Computed values

aluminum vanadium molybdenum oxide (AlVMoO6) in P4_2nm by r2SCAN+U => hydrostatic pressure coefficient of the energy gap -3.4 meV/GPa, calculated band-gap deformation potential dE_g/d ln V 0.85 eV, calculated derivative of the smallest direct gap with respect to ln V 0.88 eV, relative change in magnetic moment per unit volumetric strain, (dM/M)/(dV/V) 0.59, bulk modulus 251 GPa
AlSeI in Pca2_1 by r2SCAN+rVV10 => ΔHf -0.90 eV per atom
C6H3ONCl4 in P-1 by r2SCAN+rVV10 => dNN(H–N) 1.02 Å, dNN(C–H) 1.08 Å, dNN(C–O) 1.22 Å, dNN(C–N) 1.34 Å, first-neighbor distance r(C–C) 1.39 Å, dNN(C–Cl) 1.71 Å
AlTi2O4 in I-4 by r2SCAN+U (remark: elastically unstable) => density ρ 4.20 g/cm^3
LiLaOTe in P4/nmm by DFT (r2SCAN) => principal component of the electric field gradient at the tellurium site 2.33 ×10²¹ V/m², Te-site field-gradient asymmetry parameter 0.00
ScTiFe4 in F-43m by DFT (r2SCAN) => scandium 3d occupation number per atom 2.0, band center ε_3d − EF of occupied Sc states -1.98 eV, titanium 3d occupation number per atom 2.9, band center ε_3d − EF of occupied Ti states -1.81 eV, iron 3d occupation number per atom 6.8, band center ε_3d − EF of occupied Fe states -2.50 eV
Ba-Rh-Pd-Pt compound Ba8RhPdPt2 in Cmmm by DFT (r2SCAN) (remark: metallic, and in good metals electrons carry most of the heat) => bulk-to-shear modulus ratio 2.21, longitudinal speed of sound 2.65 km/s, shear sound velocity 1.41 km/s, mean sound velocity vm 1.57 km/s, Debye temperature (ΘD) 133 K, minimum lattice thermal conductivity 0.25 W/(m K)
Bi3SbO7 in P-1 by DFT (r2SCAN) => elastic modulus c45 -21.2 GPa, elastic modulus c46 -1.3 GPa, elastic modulus c56 7.3 GPa
Pt9ZnSb2 in P4/mmm by DFT (r2SCAN) => ΔHf -0.26 eV per atom
Ti-Ni-Pt compound TiNi4Pt3 in I4/mmm by DFT (r2SCAN) => volume 12.8 Å3/atom
radium manganese bromide (Ra2MnBr6) in P2_1/c by r2SCAN+U+rVV10 => electron density-of-states effective mass 2.8 m₀, effective DOS Nc (T = 300 K) 1.2e+20 cm⁻³, splitting between the lowest CB and the next like-spin CB 0.10 eV, density of states effective mass of holes 17 m₀, 300 K effective density of valence-band states NV 1.8e+21 cm⁻³, separation of the two highest valence bands in the VBM spin channel 0.15 eV
Sr-Mg-Zn compound Sr2Mg2Zn in C2/c by DFT (r2SCAN) => incompressibility 25 GPa
MFM-300(V(III)) (C16H8O10V2) by r2SCAN+rVV10 => calculated band-gap energy 1.01 eV
Mn-Ni-Al compound Mn2Ni9Al in P4/mmm by DFT (r2SCAN) => plasma frequency ωp 4.64 eV, rms electron group velocity at EF 4.20 ×10⁵ m/s, ρλ 11.2 ×10⁻¹⁶ Ω m², lowest free-carrier plasma energy 4.55 eV, ωp,max 4.68 eV, ρλ product along the best axis 10.6 ×10⁻¹⁶ Ω m²
La-Mg-Zn compound LaMg2Zn in Cmcm by DFT (r2SCAN) => average Bader charge of La 1.06 e, average Bader charge of Mg 0.84 e, average Bader charge of Zn -2.75 e
CaAgGe2O6 in C2/c by hybrid DFT (HSE06) => magnitude of the largest Ag magnetic moment within atomic spheres 0.47 μ_B, magnitude of the largest O magnetic moment within atomic spheres 0.12 μ_B
Ba-Ni-Ag-Au compound Ba8NiAgAu2 in P2/m by DFT (r2SCAN) => principal component of the electric field gradient at the nickel site -0.76 ×10²¹ V/m², Ni-site field-gradient asymmetry parameter 0.07, size of the Ni NMR quadrupolar coupling CQ 2.99 MHz, highest pure quadrupole resonance frequency of nickel 1.50 MHz, principal component of the electric field gradient at the silver site 2.22 ×10²¹ V/m², Ag-site field-gradient asymmetry parameter 0.27
V-W-Al compound V6W5Al in Immm by DFT (r2SCAN) => Fermi-level DOS projected onto V 3d orbitals (per eV per V atom) 0.78, Fermi-level DOS projected onto W 5d orbitals (per eV per W atom) 0.41, Fermi-level DOS projected onto Al 3p orbitals (per eV per Al atom) 0.26
Rh-Cu-Zn compound RhCu5Zn6 in Cmmm by DFT (r2SCAN) => L* value 84, CIE 1976 a* coordinate 4, CIELAB yellow-blue coordinate b* 13, colour coordinate C* (CIELAB) 14
Ir3Zn5 in Cmmm by DFT (r2SCAN) => average Bader volume of Ir 18.6 Å³, average Bader volume of Zn 10.7 Å³
C5H8Cl3MnNO in P2_1/c by r2SCAN+rVV10 => size of the Mn NMR quadrupolar coupling CQ 15.8 MHz, highest pure quadrupole resonance frequency of manganese 4.56 MHz, principal component of the electric field gradient at the oxygen site -13.5 ×10²¹ V/m², O-site field-gradient asymmetry parameter 0.78, size of the O NMR quadrupolar coupling CQ 8.35 MHz, highest pure quadrupole resonance frequency of oxygen 2.29 MHz
VSbS3 in Pnma by r2SCAN+rVV10 => 300 K effective density of valence-band states NV 1e+19 cm⁻³, separation of the two highest valence bands in the VBM spin channel 0.16 eV, separation of the valence-band edges of the two spin channels 0.75 eV
Ba-Al-Bi compound Ba5Al5Bi in P-6m2 by DFT (r2SCAN) => band center ε_6p − EF of occupied Bi states -2.11 eV
C16H17AlBrNS in P-1 by r2SCAN+rVV10 => hole band mass in a direction inclined at 19° to [001] 21 m₀